With r²SCAN, we obtain for an In atom (neighbours O at 2.01, 2.14 and 2.23 Å; nearest metal Zn at 2.61 Å; 2.96 Å from the defect) with the most spin in its sphere at an O vacancy holding one H (charge 0; as H on metal; the missing O was bonded to 3 In and 1 Ga; nearest metals Ga at 1.9 Å, In at 2.6 Å, In at 2.6 Å, In at 3.2 Å and Ga at 3.2 Å) in amorphous InGaZnO4 of low density (5.53 g/cm³) (remark: a learned potential made the glass; this form is never the stable one in HSE06) an atomic s spin population ρ<sub>s</sub> in the PAW sphere of 0.143 electrons, a p contribution to the atom's net spin in its projector augmented-wave (PAW) sphere of 0.095 electrons and a d spin density integrated over the atom's PAW sphere of 0.001 electrons.

With r²SCAN+rVV10, we obtain for XeF<sub>2</sub> adsorbate on chlorinated P2_1/c HfO<sub>2</sub>(-111), 2.3 terminal and 6.9 bridging Cl nm⁻² (non-dissociative adsorption, θ = 0.76 nm⁻²) (remark: at best metastable, as a reacted form is lower in r2SCAN+rVV10) a surface distortion energy of 0.02 eV, an adsorbate contribution to the deformation energy of 0.00 eV, an interaction energy of the deformed adsorbate and surface of -0.37 eV, an adsorption energy contribution from nonlocal vdW correlation of -0.18 eV, a ΔE<sub>ZPE</sub> on adsorption of 0.01 eV and a maximum adsorbate vibrational wavenumber (harmonic approximation) of 543 1/cm.

Calculations on H2O adsorbed on α-quartz SiO2(10-10) with 7.6 vicinal silanols per nm² (non-dissociative adsorption, θ = 0.76 nm⁻²) with rev-vdW-DF2//r²SCAN+rVV10 (remark: the same calculation in r2SCAN+rVV10 missed its lab check) yield an E<sub>ads</sub> (negative for stable adsorption) of -0.60 eV.

With PBEsol ΔSCF on r²SCAN+rVV10 geometries, we obtain for a surface Ru atom (bonded to H and 9 Ru, and to Si of the adsorbate; 0.1 Å above the adsorbate-free surface's top heavy atom; one of 2 alike) beside reacted SiH2(NMe2)2 (split into C4H13N2Si (on Ru) and H (on Ru)) on bare Ru(0001) (coverage 0.99 per nm²) (remark: its lab check passed, but had no case like this; other products may be lower) a Ru 3d5/2 core-electron binding energy (CEBE) from E<sub>F</sub> on a scale anchored to one measured line of 279.62 eV and a ΔE<sub>B</sub>(Ru 3d5/2) relative to the substrate line of -0.37 eV.

Calculations on the reaction NMe2* + H* → HNMe2 (ligand's removal by adsorbed hydrogen; following HNMe2 → NMe2* + H*) on bare Mo(110) surface (surface cell area 1.12 nm²) with RPBE//r²SCAN+rVV10 (remark: not checked against measurements) yield a reaction energy ΔE<sub>r</sub> to the isolated products of 0.98 eV.